Computed values

Si-I, Se substitutional paired with a Se substitutional (SeSi–SeSi), charge +1, spin 1/2, about D3d symmetry, nucleus: Si with 4 Si at 2.35 to 2.37 Å, 2.35 Å from the atom with the most spin, mean of 12 alike; HSE06 (remark: probably depends on the cell's size; sensitive to the k-mesh; the isotropic part lacks core polarization); isotropic ²⁹Si hyperfine coupling a 3.50 MHz; axial ²⁹Si hyperfine coupling b (A∥ = a + 2b) -0.31 MHz
4H-SiC [P6_3mc], substitutional As impurity at the Si site paired with a substitutional Cl impurity at the C site (AsSi–ClC), 4H polytype, charge -1, spin 1/2, on the hexagonal site of C and the hexagonal site of Si, about C1 symmetry, nucleus: Si with 4 C at 1.88 to 1.89 Å, 2.67 Å from the atom with the most spin; r²SCAN on HSE06 geometries (remark: the isotropic part lacks core polarization); isotropic ²⁹Si hyperfine coupling a -24.3 MHz; axial ²⁹Si hyperfine coupling b (A∥ = a + 2b) -1.23 MHz
beta-Si3N4, substitutional Hg impurity at the Si site (HgSi), charge 0, spin 1, about Cs symmetry, nucleus: Si with 4 N at 1.71 to 1.73 Å, 1.73 Å from the atom with the most spin; PBEsol on HSE06 geometries (remark: the isotropic part lacks core polarization); isotropic ²⁹Si hyperfine coupling a 9.82 MHz; axial ²⁹Si hyperfine coupling b (A∥ = a + 2b) 0.18 MHz
zincblende Si0.5Ge0.5 [F-43m], substitutional Ni impurity at the Si site (NiSi), an ordered alloy, charge +1, spin 1/2, about C3v symmetry, nucleus: Si with 4 Ge at 2.40 Å, 7.84 Å from the atom with the most spin, mean of 3 alike; r²SCAN on HSE06 geometries (remark: sensitive to the k-mesh; the isotropic part lacks core polarization); isotropic ²⁹Si hyperfine coupling a -5.76 MHz; axial ²⁹Si hyperfine coupling b (A∥ = a + 2b) -1.31 MHz